First-principles data

compound & symmetry & system & method & remark & result & experimental value \\
\hline
ZnMn2O4 & I41/amd & +2.4% uniaxial strain along [001], other dimensions held & PBE & not the ground state & maximum local spin moment 3.835 Bohr magnetons & - \\
AgMnAsO$_4$ & P-1, #2 & - & PBE+U & - & maximum local spin moment 4.620 Bohr magnetons & - \\
HgFeV3O10 & C2/m & - & r²SCAN & - & maximum local spin moment 3.250 Bohr magnetons & - \\
ScCr4Mn & P-3m1 & - & PBE & - & maximum local spin moment 2.750 Bohr magnetons & - \\
RbSi3VO9 & P-6c2 & - & r²SCAN & - & maximum local spin moment 0.000 Bohr magnetons & - \\
RbCoGaF6 & Imma & - & r²SCAN & - & maximum local spin moment 2.760 Bohr magnetons & - \\
Ca2LaRuO6 & R-3 & - & HSE06@PBE & - & maximum local spin moment 2.009 Bohr magnetons & - \\
CdMnSeTe & Cm, #8 & -1.5% uniaxial strain along [100] & HSE06 & - & maximum local spin moment 4.283 Bohr magnetons & - \\
Na5Cr2Ni4O12 & P-1 & - & r²SCAN & - & maximum local spin moment 2.340 Bohr magnetons & - \\
Ca$_2$TiRuO$_6$ & P4/mmm, #123 & - & PBE & doubtful & maximum local spin moment 0.486 Bohr magnetons & - \\
Sc$_4$Co$_7$Ge$_6$ & Im-3m, #229 & - & PBE & - & maximum local spin moment 0.000 Bohr magnetons & - \\
Na$_2$NiO$_2$ & I4/mmm, #139 & - & PBE & not the ground state & maximum local spin moment 1.187 Bohr magnetons & - \\
Bi2FeAlO6 & R3 & - & AM05 & - & maximum local spin moment 3.943 Bohr magnetons & - \\
CuNiWO$_4$ & Cmcm, #63 & - & PBE+U & - & maximum local spin moment 1.790 Bohr magnetons & - \\
inverse Heusler Mn$_2$CoAl & - & - & PBEsol & doubtful & maximum local spin moment 2.416 Bohr magnetons & - \\
NiAs-type chromium(II) telluride & P6$_3$/mmc, #194 & -3% biaxial strain in the (0001) plane & HSEsol & - & maximum local spin moment 3.906 Bohr magnetons & unstrained CrTe (NiAs type, P63/mmc): ordered moment 2.45 μB (for Cr) \\
GdLa$_2$Cd$_2$As$_6$ & C2/m, #12 & - & PBE+U & - & maximum local spin moment 6.900 Bohr magnetons & - \\
SrFe$_9$Si$_5$ & P6$_3$/mmc, #194 & - & PBE & - & maximum local spin moment 1.780 Bohr magnetons & - \\
Eu$_5$BGe$_3$ & P6$_3$/mcm, #193 & - & PBE+U & - & maximum local spin moment 6.750 Bohr magnetons & - \\
Co$_2$SeO$_4$F$_2$ & C2/c, #15 & - & PBE+U & - & maximum local spin moment 2.730 Bohr magnetons & - \\
YTi$_4$Cu$_3$O$_{12}$ & Im-3, #204 & +1.6% uniaxial strain along [111] & HSE06 & - & maximum local spin moment 0.547 Bohr magnetons & - \\
HfNbTi$_2$O$_8$ & Pm, #6 & +3.6% shear strain between [100] and [010] & PBE & - & maximum local spin moment 0.284 Bohr magnetons; E$_{strained}$ − E$_{unstrained}$ 4.585 meV/atom; stress in shear 3.464 GPa & - \\
MnGeSb$_2$TeSe$_4$ & Cm, #8 & - & PBEsol & - & maximum local spin moment 4.203 Bohr magnetons & - \\
Ge$_3$Cr$_2$As$_4$ & P6$_3$/mmc, #194 & - & PBE & - & maximum local spin moment 2.850 Bohr magnetons & - \\
VP$_2$O$_7$ & P2$_1$/c, #14 & -1.6% biaxial strain in the (001) plane & PBEsol & - & maximum local spin moment 0.802 Bohr magnetons; E$_{strained}$ − E$_{unstrained}$ 2.722 meV/atom; average in-plane stress (tensile positive) -2.008 GPa & - \\
K3Mo2OBr10 & I4/mmm & - & PBE & - & maximum local spin moment 1.474 Bohr magnetons & - \\
perovskite europium titanium oxide & Pm-3m, #221 & - & SCAN & - & maximum local spin moment 6.537 Bohr magnetons & - \\
NbMnAs5 & Pnma & - & PBE & - & maximum local spin moment 2.800 Bohr magnetons & - \\
K$_2$Mn$_4$O$_7$ & P-31m, #162 & - & r²SCAN & - & maximum local spin moment 4.290 Bohr magnetons & - \\
Ti$_3$VO$_8$ & Cmmm, #65 & started as Cmmm (form 1) & r²SCAN & - & maximum local spin moment 0.940 Bohr magnetons & - \\
YCr$_4$Ge$_2$ & P4$_2$/mnm, #136 & - & PBE & - & maximum local spin moment 0.000 Bohr magnetons & - \\
Tl$_3$MnReO$_8$ & Cm, #8 & - & r²SCAN & - & maximum local spin moment 0.900 Bohr magnetons & - \\